{"compound": "low-density amorphous InGaZnO₄ (5.53 g/cm³)", "system": "In atom (bonded to 5 O; 3.30 Å from the defect) at an O vacancy with one H 2.2 Å away (charge -1; as H on metal; the missing O was bonded to 2 In and 1 Ga; the metals nearest to the vacant site are In at 1.4 Å, In at 1.9 Å, Ga at 2.9 Å, Zn at 3.0 Å and Ga at 3.1 Å)", "method": "DFT-r2SCAN", "remark": "not checked against measurements; a learned potential made the glass; it may ionize in a larger cell; metals trap two of the electrons, and in HSE06 such forms are almost never as stable as charge +1; without the cell's charged background, about 0.2 eV higher per unit of positive charge; with the core hole its sign may differ", "In 1s binding energy shift in the initial-state approximation, relative to the In mean in the pristine film [eV]": 0.03, "In 1s binding energy shift without final-state effects, relative to the same atom in the absence of the defect [eV]": -0.02}
{"compound": "indium zinc oxide (amorphous, 2 In per 1 Zn)", "system": "In atom (bonded to 5 O; 2.94 Å from the defect) at interstitial H (charge -1; as H on metal; nearest metals Zn at 1.6 Å, Zn at 1.8 Å, Zn at 2.9 Å, In at 2.9 Å and In at 3.1 Å)", "method": "DFT-r2SCAN", "remark": "not checked against measurements; a learned potential made the glass; usually not the lowest form at this charge; without the cell's charged background, about 0.2 eV higher per unit of positive charge; with the core hole its sign may differ", "In 1s binding energy shift in the initial-state approximation, relative to the In mean in the pristine film [eV]": -0.42, "In 1s binding energy shift without final-state effects, relative to the same atom in the absence of the defect [eV]": -0.01}
{"compound": "amorphous In-Ga-Zn oxide (In:Ga:Zn = 2:1:2)", "system": "In atom (bonded to 5 O; 3.54 Å from the defect) at an O vacancy holding two H (charge 0; as two H on metals; the missing O was bonded to 1 In, 1 Ga and 1 Zn; nearest metals Ga at 1.7 Å, Zn at 2.1 Å, In at 2.2 Å, Zn at 3.4 Å and Ga at 3.5 Å)", "method": "DFT-r2SCAN", "remark": "not checked against measurements; a learned potential made the glass; with the core hole its sign may differ", "In 1s binding energy shift in the initial-state approximation, relative to the In mean in the pristine film [eV]": -0.20, "In 1s binding energy shift without final-state effects, relative to the same atom in the absence of the defect [eV]": -0.01}
{"compound": "amorphous 2:3:1 indium-gallium-zinc oxide", "system": "In atom (bonded to 6 O; 3.48 Å from the defect) at an O vacancy holding two H (charge 0; as two H on metals; the missing O was bonded to 1 In and 2 Ga; nearest metals Ga at 2.0 Å, In at 2.1 Å, Ga at 2.5 Å, In at 3.0 Å and Ga at 3.4 Å)", "method": "DFT-r2SCAN", "remark": "not checked against measurements; a learned potential made the glass; with the core hole its sign may differ", "In 1s binding energy shift in the initial-state approximation, relative to the In mean in the pristine film [eV]": 0.21, "In 1s binding energy shift without final-state effects, relative to the same atom in the absence of the defect [eV]": 0.12}
{"compound": "amorphous 3:2:1 indium-gallium-zinc oxide", "system": "In atom (bonded to 6 O; 2.56 Å from the defect) at interstitial H (charge -1; as a hydroxyl; nearest metals Ga at 2.5 Å, In at 2.6 Å, Zn at 2.6 Å, Zn at 3.0 Å and In at 3.1 Å)", "method": "DFT-r2SCAN", "remark": "not checked against measurements; a learned potential made the glass; it may ionize in a larger cell; metals trap two of the electrons, and in HSE06 such forms are almost never as stable as charge +1; includes a lasting rearrangement of the glass; without the cell's charged background, about 0.2 eV higher per unit of positive charge; with the core hole its sign may differ", "In 1s binding energy shift in the initial-state approximation, relative to the In mean in the pristine film [eV]": 0.28, "In 1s binding energy shift without final-state effects, relative to the same atom in the absence of the defect [eV]": 0.11}
{"compound": "amorphous In-Ga-Zn oxide (In:Ga:Zn = 2:1:3)", "system": "In atom (with a share of the trapped electrons; neighbours O at 2.17, 2.24, 2.27, 2.28 and 2.42 Å; nearest metal Zn at 2.87 Å; 4.22 Å from the defect) at interstitial H (charge -1; as a hydroxyl; nearest metals Zn at 2.3 Å, Zn at 2.4 Å, Ga at 2.7 Å, Zn at 2.9 Å and Ga at 3.0 Å)", "method": "DFT-r2SCAN", "remark": "not checked against measurements; a learned potential made the glass; it may ionize in a larger cell; metals trap two of the electrons, and in HSE06 such forms are almost never as stable as charge +1; without the cell's charged background, about 0.2 eV higher per unit of positive charge; with the core hole its sign may differ", "In 1s binding energy shift in the initial-state approximation, relative to the In mean in the pristine film [eV]": -0.04, "In 1s binding energy shift without final-state effects, relative to the same atom in the absence of the defect [eV]": 0.31}
{"compound": "indium gallium oxide (amorphous, 2 In per 1 Ga)", "system": "In atom (bonded to 6 O; 2.44 Å from the defect) at interstitial H (charge +1; as a hydroxyl; nearest metals Ga at 2.3 Å, In at 2.4 Å, Ga at 2.6 Å, In at 3.0 Å and In at 3.4 Å)", "method": "DFT-r2SCAN", "remark": "not checked against measurements; a learned potential made the glass; without the cell's charged background, about 0.2 eV higher per unit of positive charge; with the core hole its sign may differ", "In 1s binding energy shift in the initial-state approximation, relative to the In mean in the pristine film [eV]": 0.01, "In 1s binding energy shift without final-state effects, relative to the same atom in the absence of the defect [eV]": 0.16}
{"compound": "amorphous 4:1:1 indium-gallium-zinc oxide", "system": "In atom (bonded to 5 O; to 6 O without the defect; 2.46 Å from the defect) at an O vacancy with one H 3.6 Å away (charge -1; as H on metal; the missing O was bonded to 2 In, 1 Ga and 1 Zn; the metals nearest to the vacant site are Zn at 1.8 Å, In at 1.8 Å, Zn at 2.5 Å, In at 2.7 Å and In at 3.5 Å)", "method": "DFT-r2SCAN", "remark": "not checked against measurements; a learned potential made the glass; it may ionize in a larger cell; metals trap two of the electrons, and in HSE06 such forms are almost never as stable as charge +1; without the cell's charged background, about 0.2 eV higher per unit of positive charge; with the core hole its sign may differ", "In 1s binding energy shift in the initial-state approximation, relative to the In mean in the pristine film [eV]": -0.18, "In 1s binding energy shift without final-state effects, relative to the same atom in the absence of the defect [eV]": -0.01}